Formula & Space group & System & Method & Remark & Result \\
\hline
α-quartz SiO2 & P3221 & P on O's site, net spin 1 μB at charge 0 and 0 μB at charge -1 & HISS & such values missed their lab check & lattice relaxation energy in charge state 0, starting from the relaxed structure of charge state -1 1.03 eV; Huang–Rhys factor S for relaxation in charge state 0 from the geometry of charge state -1 19; ħΩ (charge 0, 0/-1 configuration coordinate) 42 meV; lattice relaxation energy in charge state -1, starting from the relaxed structure of charge state 0 1.03 eV; Huang–Rhys factor S for relaxation in charge state -1 from the geometry of charge state 0 19; ħΩ (charge -1, 0/-1 configuration coordinate) 44 meV \\
Al & Fm-3m & free-standing (111) slab, 2.99 nm thick,, number of atomic layers N = 13 & RPBE on rescaled r²SCAN geometries & not checked against measurements & excess energy with respect to bulk at 0 K 0.051 eV atom⁻¹; effective surface energy γ_eff at 0 K (excess energy per nominal area) 0.74 J/m2 \\